Relaxed structures from a DFT study of Co on Ga's site at the threading edge (a-type) dislocation in GaN (P63mc)

They can include metastable forms and reference structures, such as a clean host or a free molecule. Learned potentials proposed many of the starting structures, and made any amorphous part.

The defect in the dipole's cell (CoGa339N340, net moment 4 μB), relaxed in r2SCAN:
680
Lattice="27.1075 0 -0.0001 1.6682 27.6389 -0.0003 0 0 10.3674" pbc="T T T"
Ga 19.438 0.178 -0.001
Ga 22.797 0.185 -0.001
Ga 16.044 0.345 0.002
Ga 26.21 0.358 0.001
Ga 2.514 0.547 0.001
Ga 12.651 0.542 0.001
Ga 5.91 0.704 0.001
Ga 9.268 0.705 0.001
Ga 4.135 3.293 -0.001
Ga 7.597 3.472 0
Ga 10.722 17.376 -0.001
Ga 18.415 19.778 0.001
Ga 15.403 19.977 0
Ga 2.954 20.053 -0.001
Ga 12.322 20.111 0
Ga 6.069 20.154 0
Ga 9.201 20.173 0
Ga 7.612 22.914 -0.001
Ga 10.842 22.899 -0.001
Ga 22.783 25.024 0.002
Ga 19.299 25.21 0.006
Ga 26.277 25.255 0.002
Ga 2.578 25.453 0
Ga 5.933 25.595 0
Ga 9.246 25.641 0
Ga 12.555 25.578 -0.001
Ga 21.284 19.339 0.124
Co 20.37 22.541 0.065
N 21.16 8.387 1.947
N 24.293 8.412 1.947
N 18.035 8.451 1.947
N 27.405 8.53 1.945
N 14.946 8.596 1.945
N 3.335 8.747 1.937
N 11.931 8.811 1.934
N 6.161 9.155 1.89
N 9.117 9.198 1.884
N 19.646 11.205 1.939
N 22.707 11.173 1.939
N 16.615 11.349 1.94
N 25.759 11.262 1.938
N 1.656 11.469 1.937
N 13.624 11.555 1.937
N 4.587 11.782 1.923
N 10.691 11.833 1.92
N 7.634 11.929 1.916
N 21.186 13.952 1.929
N 24.214 13.986 1.93
N 18.184 14.098 1.935
N 27.203 14.193 1.934
N 15.203 14.313 1.938
N 3.059 14.468 1.933
N 12.227 14.533 1.933
N 6.099 14.632 1.931
N 9.18 14.652 1.931
N 22.701 16.689 1.914
N 19.729 16.824 1.926
N 25.666 16.894 1.926
N 16.769 17.069 1.938
N 1.52 17.181 1.937
N 13.775 17.265 1.939
N 4.558 17.352 1.938
N 7.641 17.419 1.938
N 10.727 17.389 1.939
N 24.102 19.547 1.896
N 21.292 19.59 1.937
N 18.399 19.805 1.932
N 27.012 19.886 1.935
N 15.394 19.992 1.941
N 2.959 20.062 1.941
N 12.318 20.119 1.944
N 6.07 20.157 1.944
N 9.201 20.176 1.945
N 20.425 22.508 1.857
N 24.972 22.483 1.941
N 28.242 22.695 1.948
N 19.441 0.154 1.97
N 22.792 0.152 1.97
N 16.042 0.32 1.967
N 26.208 0.322 1.965
N 2.512 0.513 1.964
N 12.651 0.513 1.965
N 5.909 0.683 1.969
N 9.267 0.686 1.97
N 17.815 2.928 1.964
N 21.127 2.874 1.962
N 24.445 2.916 1.963
N 0.715 3.061 1.963
N 14.453 3.082 1.963
N 4.134 3.259 1.967
N 11.05 3.283 1.968
N 7.595 3.462 1.981
N 19.516 5.631 1.957
N 22.766 5.619 1.956
N 16.254 5.721 1.958
N 26.039 5.687 1.958
N 2.26 5.844 1.962
N 12.94 5.89 1.961
N 5.679 6.115 1.973
N 9.527 6.165 1.972
N 17.293 22.626 1.955
N 4.378 22.835 1.951
N 14.062 22.797 1.953
N 7.612 22.905 1.953
N 10.838 22.892 1.953
N 22.779 24.985 1.984
N 19.286 25.205 1.975
N 26.278 25.22 1.968
N 2.579 25.423 1.96
N 15.895 25.393 1.961
N 5.932 25.573 1.961
N 9.244 25.624 1.962
N 12.553 25.56 1.961
Ga 19.462 2.012 2.592
Ga 22.788 2.011 2.592
Ga 16.099 2.16 2.593
Ga 26.164 2.159 2.593
Ga 2.463 2.348 2.596
Ga 12.711 2.353 2.595
Ga 5.894 2.537 2.599
Ga 9.295 2.543 2.598
Ga 21.137 4.72 2.591
Ga 17.864 4.773 2.591
Ga 24.416 4.76 2.591
Ga 0.631 4.895 2.592
Ga 14.555 4.918 2.591
Ga 4.024 5.09 2.598
Ga 11.171 5.12 2.595
Ga 7.587 5.323 2.635
Ga 19.577 7.473 2.592
Ga 22.734 7.46 2.592
Ga 25.889 7.525 2.592
Ga 16.439 7.561 2.592
Ga 1.904 7.665 2.594
Ga 13.344 7.712 2.592
Ga 4.933 7.876 2.595
Ga 10.343 7.92 2.591
Ga 21.168 10.222 2.591
Ga 24.259 10.246 2.591
Ga 18.088 10.289 2.592
Ga 15.051 10.438 2.59
Ga 27.325 10.367 2.591
Ga 3.227 10.584 2.588
Ga 12.059 10.649 2.586
Ga 6.145 10.947 2.587
Ga 9.143 10.981 2.585
Ga 19.648 13.032 2.588
Ga 22.709 12.996 2.588
Ga 25.763 13.088 2.588
Ga 16.631 13.187 2.588
Ga 1.658 13.305 2.587
Ga 13.647 13.397 2.587
Ga 4.621 13.593 2.589
Ga 10.675 13.64 2.589
Ga 7.644 13.725 2.588
Ga 21.181 15.763 2.582
Ga 24.234 15.797 2.583
Ga 18.182 15.929 2.583
Ga 27.226 16.021 2.587
Ga 15.212 16.155 2.588
Ga 3.086 16.294 2.589
Ga 6.116 16.448 2.59
Ga 12.219 16.358 2.59
Ga 9.178 16.468 2.59
Ga 22.668 18.49 2.565
Ga 19.793 18.663 2.569
Ga 25.652 18.702 2.588
Ga 16.84 18.909 2.589
Ga 1.486 19.014 2.589
Ga 13.821 19.098 2.589
Ga 4.539 19.179 2.59
Ga 7.64 19.245 2.59
Ga 10.745 19.217 2.59
Ga 18.851 21.593 2.56
Ga 26.716 21.698 2.587
Ga 15.628 21.816 2.581
Ga 2.8 21.885 2.586
Ga 12.424 21.949 2.587
Ga 6.014 21.986 2.588
Ga 9.221 22.007 2.588
Ga 20.958 24.225 2.579
Ga 24.612 24.287 2.598
Ga 17.531 24.45 2.582
Ga 28.043 24.513 2.589
Ga 14.182 24.629 2.587
Ga 4.292 24.665 2.589
Ga 7.599 24.74 2.589
Ga 10.883 24.728 2.589
Ga 22.779 26.882 2.591
Ga 19.367 27.039 2.59
Ga 26.208 27.057 2.592
Ga 15.971 27.228 2.591
Ga 2.517 27.253 2.592
Ga 5.91 27.413 2.592
Ga 12.593 27.403 2.591
Ga 9.255 27.469 2.592
Ga 7.651 8.443 2.716
Ga 23.779 21.212 2.696
N 21.139 4.733 4.549
N 17.867 4.788 4.55
N 24.415 4.778 4.549
N 19.58 7.472 4.539
N 22.733 7.46 4.539
N 25.884 7.525 4.537
N 16.448 7.555 4.537
N 1.888 7.658 4.532
N 13.367 7.698 4.531
N 4.903 7.853 4.523
N 10.382 7.891 4.519
N 7.657 8.15 4.51
N 21.167 10.211 4.533
N 24.263 10.236 4.533
N 18.084 10.274 4.533
N 15.046 10.418 4.532
N 27.334 10.351 4.531
N 3.239 10.565 4.527
N 12.053 10.629 4.526
N 6.163 10.903 4.505
N 9.131 10.94 4.501
N 19.638 13.012 4.526
N 22.714 12.98 4.526
N 25.781 13.069 4.526
N 16.616 13.163 4.529
N 1.677 13.285 4.528
N 13.632 13.374 4.529
N 4.64 13.569 4.521
N 10.662 13.617 4.52
N 7.647 13.703 4.516
N 21.177 15.734 4.515
N 24.255 15.77 4.514
N 18.161 15.896 4.52
N 27.239 16.005 4.525
N 15.201 16.133 4.531
N 3.1 16.274 4.528
N 12.208 16.339 4.529
N 6.123 16.433 4.527
N 9.174 16.453 4.527
N 22.711 18.423 4.478
N 19.752 18.595 4.495
N 25.632 18.703 4.516
N 16.849 18.893 4.532
N 1.482 18.999 4.532
N 13.823 19.084 4.536
N 4.54 19.169 4.534
N 7.64 19.238 4.535
N 10.745 19.207 4.536
N 23.533 21.311 4.528
N 18.885 21.597 4.527
N 26.672 21.703 4.546
N 15.644 21.813 4.545
N 2.789 21.889 4.544
N 6.011 21.991 4.544
N 9.223 22.011 4.544
N 12.431 21.95 4.545
N 20.976 24.242 4.547
N 19.461 2.034 4.557
N 22.791 2.035 4.557
N 16.1 2.187 4.555
N 26.166 2.191 4.554
N 2.464 2.382 4.558
N 12.711 2.382 4.559
N 5.896 2.561 4.567
N 9.294 2.565 4.567
N 0.627 4.919 4.55
N 14.562 4.937 4.55
N 4.021 5.118 4.56
N 11.177 5.144 4.559
N 7.592 5.333 4.592
N 24.606 24.317 4.565
N 17.537 24.472 4.554
N 28.037 24.535 4.554
N 14.185 24.645 4.552
N 4.29 24.685 4.552
N 10.884 24.741 4.551
N 7.599 24.755 4.551
N 22.78 26.904 4.567
N 19.372 27.07 4.558
N 26.21 27.092 4.558
N 2.518 27.286 4.555
N 15.971 27.257 4.556
N 5.912 27.439 4.557
N 12.592 27.426 4.558
N 9.256 27.49 4.558
Ga 19.441 0.184 5.188
Ga 22.797 0.184 5.184
Ga 16.04 0.352 5.189
Ga 26.21 0.358 5.185
Ga 2.514 0.547 5.185
Ga 12.65 0.542 5.185
Ga 5.91 0.704 5.185
Ga 9.268 0.705 5.184
Ga 21.127 2.894 5.182
Ga 24.447 2.942 5.182
Ga 17.814 2.951 5.182
Ga 0.716 3.094 5.182
Ga 14.454 3.109 5.182
Ga 4.135 3.293 5.183
Ga 11.05 3.315 5.181
Ga 7.597 3.472 5.184
Ga 19.518 5.64 5.18
Ga 22.766 5.629 5.18
Ga 16.258 5.73 5.177
Ga 26.036 5.7 5.178
Ga 2.254 5.858 5.175
Ga 12.947 5.9 5.172
Ga 5.682 6.14 5.171
Ga 9.523 6.195 5.168
Ga 18.036 8.442 5.181
Ga 21.16 8.382 5.182
Ga 24.293 8.406 5.182
Ga 27.403 8.519 5.182
Ga 14.951 8.58 5.181
Ga 3.33 8.728 5.181
Ga 11.942 8.789 5.178
Ga 6.197 9.099 5.161
Ga 9.092 9.142 5.157
Ga 19.641 11.189 5.182
Ga 22.709 11.159 5.182
Ga 25.769 11.245 5.182
Ga 16.606 11.328 5.181
Ga 1.668 11.449 5.18
Ga 13.616 11.533 5.178
Ga 4.611 11.754 5.175
Ga 10.674 11.805 5.174
Ga 7.638 11.904 5.173
Ga 21.183 13.929 5.181
Ga 24.227 13.963 5.182
Ga 18.169 14.07 5.181
Ga 27.22 14.175 5.179
Ga 15.189 14.29 5.179
Ga 3.081 14.446 5.179
Ga 12.212 14.511 5.18
Ga 6.109 14.616 5.179
Ga 9.176 14.636 5.179
Ga 22.713 16.644 5.18
Ga 19.712 16.77 5.183
Ga 25.673 16.887 5.178
Ga 16.761 17.048 5.181
Ga 1.533 17.161 5.18
Ga 13.766 17.246 5.183
Ga 4.567 17.338 5.182
Ga 7.643 17.409 5.182
Ga 10.722 17.376 5.183
Ga 24.056 19.584 5.165
Ga 18.43 19.782 5.193
Ga 26.995 19.873 5.18
Ga 15.406 19.977 5.187
Ga 2.953 20.053 5.183
Ga 12.323 20.111 5.185
Ga 6.069 20.154 5.183
Ga 9.202 20.173 5.184
Ga 24.908 22.475 5.17
Ga 17.307 22.639 5.19
Ga 28.222 22.702 5.177
Ga 4.372 22.846 5.182
Ga 14.074 22.804 5.184
Ga 7.613 22.914 5.183
Ga 10.843 22.899 5.183
Ga 22.793 25.027 5.198
Ga 19.273 25.246 5.2
Ga 26.278 25.255 5.188
Ga 15.896 25.419 5.186
Ga 2.578 25.452 5.184
Ga 5.933 25.595 5.183
Ga 9.246 25.641 5.184
Ga 12.554 25.578 5.183
Ga 21.285 19.263 5.317
Ga 20.405 22.558 5.298
N 26.208 0.322 7.148
N 2.512 0.513 7.148
N 12.651 0.513 7.149
N 17.815 2.929 7.147
N 21.127 2.875 7.146
N 24.445 2.916 7.146
N 0.716 3.061 7.146
N 14.452 3.083 7.147
N 19.516 5.631 7.14
N 22.767 5.619 7.14
N 16.253 5.722 7.142
N 26.04 5.687 7.142
N 2.26 5.843 7.146
N 12.939 5.891 7.145
N 21.16 8.387 7.131
N 24.293 8.412 7.13
N 18.035 8.451 7.131
N 27.405 8.53 7.129
N 14.945 8.596 7.129
N 3.335 8.747 7.121
N 11.931 8.812 7.117
N 6.161 9.155 7.074
N 9.117 9.198 7.068
N 19.646 11.204 7.123
N 22.707 11.172 7.122
N 16.615 11.348 7.124
N 25.759 11.261 7.122
N 1.656 11.469 7.12
N 13.624 11.556 7.121
N 4.587 11.782 7.106
N 10.691 11.833 7.104
N 7.634 11.929 7.1
N 21.186 13.95 7.113
N 24.215 13.983 7.114
N 18.182 14.095 7.119
N 27.202 14.194 7.118
N 15.203 14.314 7.122
N 3.059 14.469 7.117
N 12.227 14.533 7.117
N 6.099 14.632 7.114
N 9.18 14.652 7.114
N 22.705 16.68 7.098
N 19.725 16.815 7.111
N 25.664 16.896 7.11
N 16.77 17.07 7.121
N 1.52 17.181 7.12
N 13.775 17.266 7.123
N 4.558 17.352 7.121
N 7.641 17.42 7.122
N 10.727 17.389 7.123
N 21.292 19.543 7.111
N 24.095 19.553 7.081
N 18.407 19.812 7.118
N 27.01 19.887 7.119
N 15.395 19.993 7.126
N 2.958 20.061 7.125
N 12.319 20.119 7.128
N 6.07 20.157 7.128
N 9.201 20.176 7.129
N 20.502 22.47 7.123
N 24.963 22.481 7.125
N 17.303 22.624 7.137
N 28.238 22.694 7.132
N 4.377 22.835 7.135
N 14.065 22.796 7.137
N 7.612 22.905 7.137
N 10.839 22.891 7.137
N 2.579 25.422 7.144
N 15.894 25.394 7.146
N 5.932 25.573 7.144
N 9.245 25.624 7.145
N 12.552 25.56 7.145
N 19.441 0.156 7.156
N 22.792 0.154 7.153
N 16.04 0.324 7.151
N 5.909 0.682 7.153
N 9.266 0.686 7.153
N 4.134 3.259 7.151
N 11.05 3.283 7.151
N 7.595 3.462 7.165
N 5.679 6.115 7.157
N 9.527 6.165 7.155
N 22.785 24.987 7.168
N 19.28 25.214 7.157
N 26.279 25.22 7.151
Ga 19.462 2.012 7.777
Ga 22.788 2.011 7.776
Ga 16.098 2.161 7.778
Ga 26.164 2.159 7.777
Ga 2.463 2.348 7.779
Ga 12.711 2.353 7.779
Ga 5.894 2.537 7.782
Ga 9.295 2.543 7.782
Ga 21.137 4.72 7.775
Ga 17.864 4.774 7.775
Ga 24.416 4.76 7.775
Ga 0.632 4.895 7.776
Ga 14.554 4.919 7.775
Ga 4.024 5.09 7.782
Ga 11.171 5.12 7.779
Ga 7.587 5.323 7.818
Ga 19.577 7.473 7.776
Ga 22.735 7.46 7.776
Ga 25.89 7.525 7.776
Ga 16.439 7.561 7.776
Ga 1.904 7.665 7.778
Ga 13.344 7.712 7.776
Ga 4.933 7.876 7.778
Ga 10.342 7.92 7.775
Ga 21.168 10.221 7.775
Ga 24.259 10.246 7.775
Ga 18.088 10.289 7.775
Ga 15.051 10.438 7.774
Ga 27.325 10.366 7.775
Ga 3.227 10.584 7.772
Ga 12.059 10.649 7.77
Ga 6.145 10.947 7.771
Ga 9.143 10.981 7.769
Ga 19.647 13.031 7.773
Ga 22.709 12.995 7.772
Ga 25.765 13.087 7.773
Ga 16.63 13.186 7.772
Ga 1.658 13.306 7.771
Ga 13.647 13.398 7.77
Ga 4.621 13.594 7.773
Ga 10.675 13.641 7.772
Ga 7.644 13.725 7.772
Ga 21.181 15.761 7.766
Ga 24.237 15.793 7.769
Ga 18.179 15.925 7.769
Ga 27.225 16.022 7.77
Ga 15.213 16.156 7.771
Ga 3.086 16.294 7.773
Ga 6.116 16.448 7.774
Ga 12.219 16.358 7.774
Ga 9.178 16.468 7.774
Ga 22.673 18.479 7.759
Ga 19.788 18.656 7.761
Ga 25.647 18.706 7.769
Ga 16.845 18.914 7.77
Ga 1.484 19.014 7.773
Ga 13.822 19.099 7.774
Ga 4.539 19.179 7.773
Ga 7.64 19.245 7.774
Ga 10.746 19.217 7.774
Ga 18.9 21.607 7.753
Ga 26.709 21.698 7.771
Ga 15.637 21.817 7.767
Ga 2.798 21.885 7.769
Ga 12.426 21.949 7.771
Ga 6.013 21.986 7.771
Ga 9.222 22.007 7.772
Ga 20.957 24.19 7.787
Ga 24.61 24.288 7.782
Ga 17.535 24.449 7.766
Ga 28.043 24.513 7.773
Ga 14.183 24.628 7.771
Ga 4.292 24.665 7.772
Ga 7.599 24.74 7.773
Ga 10.883 24.727 7.773
Ga 22.778 26.88 7.778
Ga 19.366 27.038 7.781
Ga 26.208 27.057 7.776
Ga 15.971 27.228 7.775
Ga 2.517 27.253 7.776
Ga 5.91 27.413 7.776
Ga 12.593 27.403 7.775
Ga 9.255 27.469 7.776
Ga 7.651 8.443 7.899
Ga 23.748 21.222 7.88
N 19.46 2.033 9.742
N 22.793 2.037 9.741
N 16.1 2.184 9.74
N 26.166 2.192 9.738
N 2.465 2.382 9.742
N 12.711 2.382 9.742
N 21.138 4.733 9.733
N 17.867 4.787 9.733
N 24.415 4.778 9.733
N 0.627 4.919 9.734
N 14.562 4.936 9.734
N 4.021 5.119 9.743
N 11.177 5.144 9.743
N 19.58 7.472 9.723
N 22.733 7.461 9.723
N 25.883 7.525 9.721
N 16.448 7.555 9.721
N 1.888 7.658 9.716
N 13.367 7.698 9.715
N 4.902 7.853 9.707
N 10.382 7.891 9.703
N 7.657 8.15 9.693
N 21.167 10.212 9.717
N 24.263 10.236 9.717
N 18.084 10.274 9.717
N 15.046 10.418 9.716
N 27.333 10.351 9.715
N 3.239 10.565 9.711
N 12.053 10.628 9.709
N 6.163 10.903 9.689
N 9.131 10.94 9.685
N 19.639 13.013 9.71
N 22.713 12.981 9.71
N 25.779 13.07 9.71
N 16.617 13.164 9.713
N 1.677 13.284 9.711
N 13.631 13.373 9.713
N 4.64 13.569 9.704
N 10.662 13.617 9.704
N 7.647 13.703 9.7
N 21.177 15.736 9.698
N 24.25 15.775 9.7
N 18.165 15.9 9.706
N 27.24 16.004 9.708
N 15.199 16.13 9.714
N 3.101 16.274 9.711
N 12.207 16.338 9.713
N 6.123 16.433 9.711
N 9.174 16.453 9.711
N 22.699 18.439 9.673
N 19.759 18.606 9.689
N 25.637 18.698 9.698
N 16.839 18.883 9.713
N 1.483 18.998 9.715
N 13.819 19.083 9.719
N 4.54 19.169 9.718
N 7.64 19.238 9.719
N 10.744 19.207 9.72
N 23.554 21.303 9.716
N 18.846 21.577 9.72
N 26.678 21.703 9.73
N 15.635 21.814 9.73
N 2.791 21.889 9.728
N 6.011 21.991 9.728
N 9.222 22.011 9.728
N 12.427 21.95 9.729
N 20.993 24.271 9.748
N 17.536 24.471 9.738
N 28.038 24.536 9.738
N 14.184 24.646 9.736
N 4.291 24.685 9.735
N 10.883 24.742 9.735
N 7.599 24.756 9.735
N 19.369 27.061 9.748
N 26.211 27.093 9.741
N 2.519 27.287 9.739
N 15.971 27.257 9.74
N 5.912 27.44 9.741
N 12.592 27.426 9.742
N 9.256 27.49 9.742
N 5.896 2.561 9.751
N 9.293 2.565 9.751
N 7.592 5.333 9.776
N 24.61 24.318 9.75
N 22.787 26.911 9.752
Ga 6.197 9.099 10.345
Ga 9.092 9.142 10.34
Ga 24.066 19.582 10.345
Ga 24.914 22.475 10.349
Ga 17.813 2.949 10.366
Ga 21.127 2.893 10.365
Ga 24.448 2.943 10.365
Ga 0.716 3.094 10.366
Ga 14.455 3.107 10.365
Ga 11.051 3.314 10.365
Ga 19.518 5.639 10.363
Ga 22.766 5.629 10.364
Ga 16.258 5.73 10.361
Ga 26.036 5.7 10.362
Ga 2.254 5.858 10.358
Ga 12.947 5.899 10.356
Ga 5.682 6.14 10.354
Ga 9.523 6.195 10.351
Ga 18.036 8.442 10.365
Ga 21.16 8.382 10.365
Ga 24.292 8.407 10.365
Ga 27.403 8.52 10.366
Ga 14.951 8.58 10.365
Ga 3.33 8.728 10.365
Ga 11.942 8.788 10.362
Ga 19.641 11.19 10.366
Ga 22.709 11.16 10.366
Ga 25.768 11.246 10.366
Ga 16.607 11.329 10.365
Ga 1.668 11.449 10.363
Ga 13.616 11.532 10.362
Ga 4.611 11.754 10.359
Ga 10.674 11.804 10.358
Ga 7.638 11.904 10.357
Ga 21.183 13.932 10.365
Ga 24.225 13.967 10.365
Ga 18.17 14.073 10.365
Ga 27.22 14.174 10.363
Ga 15.189 14.288 10.363
Ga 3.081 14.446 10.363
Ga 12.212 14.511 10.364
Ga 6.109 14.615 10.363
Ga 9.176 14.635 10.363
Ga 22.706 16.657 10.363
Ga 19.717 16.781 10.365
Ga 25.674 16.885 10.361
Ga 16.759 17.044 10.365
Ga 1.533 17.161 10.364
Ga 13.766 17.245 10.366
Ga 4.567 17.338 10.366
Ga 7.643 17.409 10.366
Ga 26.997 19.873 10.362
Ga 17.311 22.637 10.365
Ga 28.225 22.702 10.36
Ga 4.373 22.846 10.365
Ga 14.071 22.804 10.365
Ga 15.9 25.417 10.366
